When La3Co (Pnma) is calculated with r2SCAN, the formation energy is -0.03 eV/atom.

When the V-Pd compound V<sub>5</sub>Pd (C2/m, No. 12) is calculated with rVV10 (remark: doubtful: it includes the strain energy of another functional's geometry), the formation energy is -0.09 eV/atom.

We ran HSE06 on Ga<sub>3</sub>AlZn<sub>4</sub>Ag<sub>4</sub>Te<sub>12</sub> (P1, No. 1) and found that its formation energy is -0.47 eV/atom.

We ran SOGGA on the Co-Ni-Cu compound Co<sub>2</sub>Ni<sub>3</sub>Cu<sub>2</sub> (I4mm, No. 107) (remark: doubtful: it includes the strain energy of another functional's geometry) and found that its formation energy is 0.03 eV/atom.

We ran HSE06 on HfTi<sub>2</sub>Te<sub>3</sub> (hafnium titanium telluride) (P-62c, No. 190) and found that its formation energy is -0.75 eV/atom.

We ran r2SCAN on the Zr-Rh-Ni-Ga compound Zr<sub>3</sub>RhNi<sub>2</sub>Ga<sub>3</sub> (P-62m, No. 189) and found that its formation energy is -0.75 eV/atom.

When the La-In compound La<sub>5</sub>In<sub>3</sub> (I4/mcm, No. 140) is calculated with PET-MAD-S 1.6 (machine-learned potential), the formation energy is -0.55 eV/atom.

When Ti<sub>2</sub>WP<sub>2</sub> (titanium tungsten phosphide) (P4/mbm, No. 127) is calculated with PBEsol, the formation energy is -0.98 eV/atom.

When Nb3Al8 (C2/m) is calculated with r2SCAN, the formation energy is -0.39 eV/atom.

We ran r2SCAN on Li<sub>2</sub>AgNaBa<sub>4</sub>Te<sub>4</sub>F<sub>4</sub> (I-42m, No. 121) and found that its formation energy is -2.48 eV/atom.

We ran optB88-vdW on WNbSSe<sub>3</sub> (Pmn2<sub>1</sub>, No. 31) (remark: doubtful: it includes the strain energy of another functional's geometry) and found that its formation energy is -0.80 eV/atom.

When Zr<sub>2</sub>Ni<sub>4</sub>GaSb (zirconium nickel gallium antimonide) (P-3m1, No. 164) is calculated with MACE-MPA-0 (machine-learned potential), the formation energy is -0.59 eV/atom.